Simulation summary

| compound | space group | system | theory | remark | result |
|---|---|---|---|---|---|
| reaction Zn(NCO)2(g) + e⁻ → Zn(NCO)⁺(g) + NCO(g) + 2e⁻ | - | - | CCSD(T)//ωB97X-D3(BJ) | not checked against measurements | 0 K thermochemical threshold energy 13.46 eV |
| 4H-SiC | P63mc | interstitial B, 4H polytype, charge +1, C3v symmetry, atom: the defect's B, with 3 C and 6 Si as neighbours | r²SCAN | - | single-atom spring constant k_max along the stiffest direction with all other atoms clamped 12.4 eV/Å²; on-site IFC (intermediate axis, other atoms fixed) 12.4 eV/Å²; minimum principal value of the onsite force-constant tensor Φii (all other atoms clamped) 11.2 eV/Å² |
| diamond-cubic Ge | Fd-3m | interstitial Mn | DD-RSH-CAM | an unsure finite-size correction; a lower state may be missing; spin-orbit coupling matters here, and is left out; a less sure level; may be too deep; less sure for a partly filled d or f shell; this method missed its lab check | double donor level (2+/+) above Ev 0.67 eV; double donor level (2+/+) below Ec 0.04 eV |
| romarchite (SnO) | - | point defect Mn_Sn, chemical potentials referenced to the elemental phases | rev-vdW-DF2 with HSE06 band edges | an unsure finite-size correction; not checked against measurements | defect formation energy at mid-gap 0.43 eV; favoured charge state with the Fermi energy at the middle of the band gap 1 e |
| bare Al(111) | - | C atom (bonded to 3 H and C; one of 2 alike) of intact adsorbed acetylacetone (enol), coverage 0.91 per nm² | PBEsol ΔSCF on r2SCAN+rVV10 geometries | its lab check passed, but had no case like this; the hole is probably overscreened in this small cell | C 1s core-electron binding energy (CEBE) from EF on a scale anchored to one measured line 285.25 eV |
| unsupported 6-cation-layer ZrO2 (110) slab cleaved from the tetragonal P42/nmc phase | - | reference cell for hkl: 3.6 × 3.6 × 5.2 Å, adsorbate loading per face: 2 HF per 26 Å² | r2SCAN+rVV10 | not checked against measurements | average bond length of 2-fold coordinated surface F 2.21 angstrom; average q_Bader of surface F bound to 2 cations -0.78 e; mean cation–OH bond distance for 2-fold coordinated OH at the surface 2.17 angstrom; ⟨q_Bader⟩ of μ_2-OH at the surface -0.64 e |
| perovskite SrTiO3 with 1 Ga substituting for Ti and 1 H interstitial per 8 formula units | - | unstressed, most stable arrangement identified, Pm space group, pseudo-cubic notation with a ≤ b ≤ c | LDA | not checked against measurements; functionals disagree on whether it's polar; the cell is polar, so this may be a frozen ferroelectric's response; omits the quantum motion that keeps real SrTiO3 non-polar; includes local shifts around the defects | point-charge polarization with formal ionic charges 7.5 μC/cm2 |
| isolated neutral As–In diatomic system | - | sign convention: + for a positive In end, state: lowest found | scalar-relativistic r2SCAN | - | dipole at 0.3 Å internuclear separation -1.16 D; dipole at 0.35 Å internuclear separation -1.35 D; dipole at 0.4 Å internuclear separation -2.20 D; dipole at 0.45 Å internuclear separation -2.16 D; dipole at 0.5 Å internuclear separation -2.17 D; dipole at 0.6 Å internuclear separation 1.23 D |
| gas-phase dissociative ionization e⁻ + InH2Me → InHMe⁺ + H + 2 e⁻ | - | - | CCSD(T)//ωB97X-D3(BJ) | not checked against measurements | 0 K thermochemical threshold energy 9.27 eV |
| the gas-phase reaction SbCl2(hmds) → SbCl2 + hmds | - | hmds: bis(trimethylsilyl)amido | a collision-limit estimate on ωB97M(2)//PBE0-D3(BJ) | not checked against measurements | upper bound on log10(k∞/s⁻¹) at 200 °C -14.0; upper bound on log10(k∞/s⁻¹) at 300 °C -7.9; upper bound on log10(k∞/s⁻¹) at 400 °C -3.6 |
| wurtzite GaN | P63mc | Li on Ga's site, charge -2 | r²SCAN | - | Li off-centering distance d_off 0.01 angstrom |
| a single Ir adatom at an A step (with a square microfacet), with In in every second site of its edge, of Ir(111) | - | - | transition-state theory on RPBE with r2SCAN+rVV10's prefactor | the same calculation in r2SCAN+rVV10 missed its lab check on barriers; the adatom is metastable, as it's lower once it enters or rearranges the surface; the added element's arrangement is assumed | hop frequency per pathway along the bottom of the step at 25 °C 2.3e-07 s⁻¹; hop frequency per pathway along the bottom of the step at 100 °C 0.0017 s⁻¹; hop frequency per pathway along the bottom of the step at 250 °C 43 s⁻¹; hop frequency per pathway along the bottom of the step at 400 °C 12000 s⁻¹ |
| amorphous phase of In-Ga-Zn-O with 2:2:1 cation stoichiometry | - | Zn atom (with a share of the trapped electrons; neighbours O at 1.92, 1.96 and 2.33 Å; nearest metal In at 2.61 Å; 2.41 Å from the defect) at interstitial H (charge -1; as a hydroxyl; nearest metals Zn at 2.4 Å, In at 2.7 Å, In at 2.8 Å, Ga at 2.9 Å and In at 3.1 Å) | LAK ΔSCF on r2SCAN geometries | not checked against measurements; a learned potential made the glass; metals trap two of the electrons, and in HSE06 such forms are almost never as stable as charge +1; without the cell's charged background, about 0.2 eV higher per unit of positive charge | ΔEB(Zn 2p) with respect to the pristine-film Zn average -0.34 eV |
| SiCH3(ads) on Ru(0001) | - | - | optB88-vdW//rev-vdW-DF2 | the same calculation in rev-vdW-DF2 missed its lab check | ΔEf (vs. CH4(g), SiH4(g), H2(g)) -1.46 eV |
| AlN(0001) with 3/4 ML NH2 and 1/4 ML NH3 on the top-layer Al atoms | - | reaction N-H* + Mo(NMe2)4 → N-Mo(NMe2)3* + HNMe2 (Mo(NMe2)4 = tetrakis(dimethylamido)molybdenum), slab cell with a surface area of 1.00 nm² | optB88-vdW//r2SCAN+rVV10 | r2SCAN+rVV10 missed its lab check on barriers; a lower path may exist; crowded by its periodic images; its electronic state is in doubt; the polar slab has an unscreened field | transition-state energy relative to the adsorbed state 1.53 eV; transition-state energy relative to the separated reactants 0.68 eV |
| loss of I⁻ from gaseous ZnI⁻ leaving a neutral Zn atom | - | - | ωB97M-V//ωB97X-D3(BJ) | not checked against measurements | dissociation energy at 0 K 0.39 eV |
| ZB InP | - | point defect B_i, q = +1 | r²SCAN | - | on-site force constant of B along the softest direction 2.0 eV/Å²; intermediate principal on-site spring constant k_mid of boron 2.0 eV/Å²; largest eigenvalue of the on-site force-constant matrix of B 39.5 eV/Å² |
| bare a-Al2O3 | - | tetrakis(ethylmethylamido)hafnium adsorbed, slab cell with a surface area of 1.11 nm² | transition-state theory on r2SCAN+rVV10 | crowded by its periodic images; includes a rearrangement of the surface; one patch of a glass that a learned potential made | molecular desorption activation energy from the local Arrhenius slope at 250 °C 4.35 eV; log10 of the frequency factor for molecular desorption in s⁻¹ at 250 °C 24.3; 150 °C rate constant for desorption as the intact molecule, as log10(k/s⁻¹) -27.5; 250 °C rate constant for desorption as the intact molecule, as log10(k/s⁻¹) -17.6; 350 °C rate constant for desorption as the intact molecule, as log10(k/s⁻¹) -10.8; 450 °C rate constant for desorption as the intact molecule, as log10(k/s⁻¹) -6.0 |
| Rh(CH2CHCH2)* + O* → Rh(CH2CHCH)* + OH* step on the (211) surface of Rh | - | - | r2SCAN+rVV10//rev-vdW-DF2 | this method puts whole depositions too far uphill; the slab's lower magnetic state isn't used | ΔE of reaction with adsorbates at infinite separation -0.22 eV |
| orthorhombic antipolar ZrO2 (space group No. 61, Pbca) containing aluminum on 6.25% of its cation sites and charge-balancing oxygen vacancies on 1.56% of its O sites | - | +3% biaxial strain relative to the polar phase's (111) plane, lowest-energy orientation for this phase, one Zr30Al2O63 SQS cell | LDA | not checked against measurements | total energy minus that of the monoclinic film 59.9 meV per formula unit |
| Si | P6_3/mmc, No. 194 | interstitial Cu at the I3 (T2) stacking fault on (0001), q = +1 | HSE06 on r2SCAN geometries (VASP) | not checked against measurements | energy of segregation to the preferred site within or next to the fault (negative when segregation is favored) -0.105 eV |
| defect complex of an oxygen vacancy and an added nitrogen atom near the a-HfO2/a-In2O3 heterointerface | - | a-HfO2 side of interface 1, d = 5.4 Å | r²SCAN | one site in one model; a nearby site is lower; a lower state of another sort isn't counted; a lower structure may be missing; includes a wider rearrangement of the stack; not checked against measurements | binding energy of N relative to a free N atom (positive if bound), charge state +2 before and after binding 2.76 eV |
| isolated neutral Mn–Pd diatomic system | - | lowest-energy spin-unrestricted solution found | scalar-relativistic Hartree-Fock | unlike r2SCAN's | net number of unpaired electrons at 0.6 Å 3; net number of unpaired electrons at 1 Å 3; net number of unpaired electrons at 1.1 Å 3; net number of unpaired electrons at 1.3 Å 5 |
| the aqueous equilibrium [MnF3(H2O)3] + F⁻ ⇌ [MnF4(H2O)2]⁻ + H2O | - | - | PBE0-D3(BJ)/SMD//B3LYP-D4 with no outer waters | the same calculation in ωB97M-V/SMD missed its lab check; the method's mean absolute error on like measurements is 8.8 log units | lg K for complex formation at 25 °C 15.0 |